With G0W0 from r2SCAN, with spin-orbit coupling where it matters, averaged at 300 K, over all directions, we obtain for triclinic Ga2Si3O9 [P-1] (start: r²SCAN, carriers: electrons) a mean effective mass of conduction electrons from one-shot GW of 0.39 m_e. Calculations on orthorhombic VTi3O8 [C222] with r2SCAN+U yield a ΔE_f of -2.98 eV/atom. Calculations on trigonal CoEr2SbI2 [P3m1] with r2SCAN+rVV10 yield a density ρ of 7.26 g/cm3 and an E_compound − E_competing phases of 95 meV/atom. With the study of adsorption in HSE06+D4 (starting from r2SCAN's structures), we obtain for the (01-18) surface of Y2Mg2NiCuBi4 [R3m] (remark: on one of two sides that nearly tie) a H adsorption energy (HSE06+D4) of -0.15 eV. With r2SCAN, we obtain for hexagonal Ga3Ti12KC6O6 [P-62m] a total magnetic moment per atom of 0.00 Bohr magnetons per atom. With r2SCAN, we obtain for the (10-14) surface of Hf2W3Al [R-3m] a surface energy σ of 2.64 J m-2. Calculations on rhombohedral Zr2PS2 [R-3m] with r2SCAN+rVV10 yield a shear modulus of 32 GPa and a Young's modulus E of 79 GPa. Calculations on KGaGe4Se10 [I-4] with r2SCAN+rVV10 yield a volume of 35.0 Å³ per atom.